Simulation summary

Crystal  Space group  Case  Theory  Computed band gap [eV]
CsRbPtCl6  F-43m  at 8 GPa  GW (G0W0 from PBE)  3.22